Simulation summary

compound, symmetry, functional, electron effective mass [electron masses]
trigonal LaRhTeO₆, No. 163, r²SCAN, 3.80
tetragonal La₃As₂O₇Cl, No. 136, r²SCAN, 1.20
orthorhombic Lu₂TiO₅, No. 62, r²SCAN, 2.60
Nd6Si4S17, P-1, r²SCAN, 4.40
cubic Y₂SnSe₄, No. 227, r2SCAN+rVV10, 0.65
tetragonal CaMn₂O₄, No. 88, r2SCAN+U, 4.80
triclinic C₈H₇BaNO₅, No. 2, r2SCAN+rVV10, 2.70
trigonal KCuRe₂O₈, No. 147, r²SCAN, 3.40
tetragonal Li₂LaPrO₂Te₂, No. 99, r²SCAN, 1.10
triclinic Cu₂Au₂Se₇, No. 2, r2SCAN+rVV10, 0.60
rhombohedral Cs₂K₂CdAs₂, No. 166, r2SCAN+rVV10, 0.30
orthorhombic La₃BiO₄Br₄, No. 25, r2SCAN+rVV10, 1.20